## Al4SnO8 (C2/m, no. 12), neutral missing O atom (next to 3 Al), 26-atom cell, from the pure elements
revPBE results
remark: doubtful: it includes the strain energy of another functional's geometry
defect formation energy: 5.9 eV

## CrAl3O6 (R3, no. 146), neutral missing Al atom (site 3 of 3), 40-atom cell, from the pure elements
DFT-r2SCAN results
remark: doubtful: it includes the strain energy of another functional's geometry
defect formation energy: 9.6 eV

## HfO2 (P4_2/nmc, no. 137), (1 0 0) surface, 7.1 Å film
DFT-PBE results
ionization potential: 5.9 eV

## ordered Sn0.25Ge0.25Si0.5O2 (Pm, no. 6)
DFT-r2SCAN results
lattice constant a: 4.355 Å
lattice constant b: 2.863 Å
lattice constant c: 8.863 Å
β of the conventional cell: 90.11 °

## ordered AlP0.2As0.8 (R3m, no. 160), (11-20) surface, 4.0 Å film
WC results
ionization potential: 5.7 eV

## SnGe4STe4 (Cm), neutral Ge vacancy (site 1 of 4), 30-atom cell
DFT-r2SCAN results
mean outward shift of the defect site's first shell of neighbours: 0.053 Å
largest shift of a host atom: 0.189 Å

## lautite (CuAsS), (0 0 1) surface, 8.1 Å film
DFT-PBE results
work function: 4.9 eV

## TaWMo2S8 (P3m1)
r²SCAN+D3(BJ) results
energy of formation: -1.1 eV per atom